Simulation summary

At the r²SCAN level, hafnium titanium oxide (HfTiO4) (Pmmm) (-1% isotropic strain within the (001) plane) (remark: doubtful) shows an elastic strain energy of 4.775 meV atom⁻¹.
At the PBEsol+U level, cobalt nickel tungsten oxide (CoNi2WO6) (R3) (6 GPa) shows a net magnetic moment μ of 0.30 μ_B/atom.
According to WC, θ-Al2O3 (C2/m) has a harmonic mean of the directional hole effective masses of 4.570 m₀.
According to HSE06@PBE, 6H-SiC (P63mc) (+3% biaxial strain in the (0001) plane) has a computed E_g (direct) of 4.134 eV. In the lab, unstrained SiC (3C, F-43m) shows a smallest direct gap of 6.0 eV (298 K).